Crystal & Case & Method & Remark & Transition-state destabilization relative to the clean surface, both energies referenced to the gas (positive = less stable) [eV] \\
\hline
the reaction AlH3(N(CH3)3)* → AlH2(N(CH3)3)* + H* on Ru(0001) precovered with 1.3 hfac per nm² & 1.59 nm² cell, hfac: hexafluoroacetylacetonate & RPBE//rev-vdW-DF2 & the clean surface's value is doubtful; the clean surface's cell may differ in width & -0.39 \\